Computed values

compound; space group; system; theory; result
Ce2Mn3Cu9P7; #174; -; r2SCAN; "ρ 6.68 g/cm3; energy above the lowest-energy combination of other phases 10 meV/atom; cohesive energy (E_coh) 4.21 eV per atom; total DOS at the Fermi energy 0.10 per eV per atom"
ScTiSn; #139; -; r2SCAN; "G-modulus 40 GPa; Young's modulus (Y) 104 GPa"
Mg2AuZn; #11; -; r2SCAN; theoretical band gap E_g 0.00 eV
HfZr2N4; I-42d; neutral N vacancy, N-rich; r2SCAN; formation energy 2.79 eV
Na2Zn2Si2O7; Ama2; -; r2SCAN+rVV10; "G-modulus 42 GPa; Young's modulus (Y) 105 GPa"
WAl; #227; -; r2SCAN; ΔE_f -0.07 eV per atom
Cd4MnTe5; #82; -; r2SCAN; net spin moment 0.00 μ_B/atom
schafarzikite-type MgSb2O4; -; -; r2SCAN for the defects, against the other code's G0W0 band edges; "p-type Fermi-level pinning energy relative to the G₀W₀ valence band maximum 1.68 eV; n-type Fermi-level limit below the G₀W₀ conduction band edge 0.13 eV"